| Crystal | Symmetry | System | Theory | Remark | Substitution energy [eV] |
|---|---|---|---|---|---|
| Ga2BP3 | Cc | S substituting for P (site 2 of 3), 1 in 18 | PBEsol+D3 | doubtful: it includes the strain energy of another functional's geometry | 0.25 |